DFT results

Calculations on a free-standing 0.2 nm thick (0001) film of Co (P63/mmc) (1 atomic layer) with RPBE on rescaled PBEsol geometries yield a max. site magnetic moment of 2.01 Bohr magnetons and a summed site magnetic moments Σm_i per 1-atom cell of 2.01 Bohr magnetons.
With r²SCAN, we obtain for a free-standing 0.67 nm thick (110) film of Rh (Fm-3m) (thickness: 5 atomic layers, adsorbate: F (ordered, top side only), coverage: 9.8 atoms/nm²) (remark: magnetic here, unlike the bulk, perhaps spuriously; functionals differ widely on its moments) a max. site magnetic moment of 0.98 Bohr magnetons, a lowest site magnetic moment (largest moment taken as positive) of -0.38 Bohr magnetons and a summed site magnetic moments Σm_i per 6-atom cell of 1.25 Bohr magnetons.
With RPBE on rescaled r2SCAN geometries, we obtain for a free-standing 0.95 nm thick (11-20) film of Ru (P63/mmc) (number of atomic layers N = 7) (remark: functionals differ widely on its moments) a max. site magnetic moment of 0.51 Bohr magnetons, a lowest site magnetic moment (largest moment taken as positive) of 0.01 Bohr magnetons and a summed site magnetic moments Σm_i per 14-atom cell of 2.18 Bohr magnetons.